Computed values

With r2SCAN on r2SCAN+rVV10 geometries, we obtain for a surface Mo atom (bonded to 10 Mo, and to Co of the adsorbate; 0.1 Å above the adsorbate-free surface's top heavy atom) beside the adsorbed product of the step CoCp(CO)2 → Co(C5H5)(CO)* + CO* on pristine Mo(110) (coverage = 0.89/nm2) (remark: the product may have lower forms) a ground-state partial charge on Mo from Bader analysis of 0.09 e and a Bader charge on core-ionised Mo, counting the hole's positive charge of -0.36 e.